{"formula": "Ag₂GaSr₂(100) surface", "sg": "C2/c", "case": "5.0 Å slab", "xc": "HISS", "near-Fermi-level density of states (DOS, window half-width ≈ 0.2 eV) [states/eV per atom]": 0.620}
{"formula": "Cr₂Te₄Zn", "sg": "Fd3̄m", "xc": "r2SCAN meta-GGA", "near-Fermi-level density of states (DOS, window half-width ≈ 0.4 eV) [states/eV per atom]": 0.140, "spin polarisation in the vicinity of the Fermi level [%]": 76.29, "max. atomic spin moment ms [Bohr magnetons]": 3.258}
{"formula": "I₆Na₂Tc", "sg": "R3̄", "case": "sulfur at the iodine position (S_{I}), 1 of 24 replaced", "xc": "rVV10", "near-Fermi-level density of states (DOS, window half-width ≈ 0.4 eV) [states/eV per atom]": 0.762}
{"formula": "Ag₂HgS₂SnTe₂", "sg": "Fmm2", "case": "lead at the silver position (Pb_{Ag}), 1 of 8 replaced", "xc": "r2SCAN meta-GGA", "a [Å]": 8.633, "length of lattice vector b [Å]": 8.989, "c lattice constant [Å]": 12.37, "mean distance between the dopant and its 4 nearest neighbours [Å]": 2.974, "volume change per atom [%]": 2.923}
{"formula": "BaGaIr₂Sn(100) surface", "sg": "P4/nmm", "case": "8.9 Å slab", "xc": "DFT (PBEsol)", "surface energy [J m-2]": 1.1}
{"formula": "Hf₂VZn", "sg": "P4/mmm", "case": "neutral vanadium-on-zinc antisite defect, 32-atom simulation cell, with respect to the elemental phases", "xc": "PET-OMat-S (machine-learned potential)", "energy of formation [eV]": 1.1}
{"formula": "Cd₄Mg₂S₃Se₃", "sg": "P3m1", "case": "bromine at the selenium position (Br_{Se}) (next to 4 Cd), 1 of 12 replaced", "xc": "r2SCAN+D3(BJ)-ATM", "calculated widest band gap in the vicinity of the Fermi level [eV]": 1.371, "calculated occupied-unoccupied gap [eV]": 0.000}
{"formula": "Co₅Ga₄Mg", "sg": "P4/mmm", "xc": "MACE-MPA-0 (machine-learned potential)", "Hill shear modulus [GPa]": 72.46, "polycrystalline Young's modulus (Hill) [GPa]": 187.8, "elastic stiffness c11 [GPa]": 218.7, "elastic stiffness c12 [GPa]": 122.5, "elastic stiffness c13 [GPa]": 121.7, "elastic stiffness c33 [GPa]": 208.4}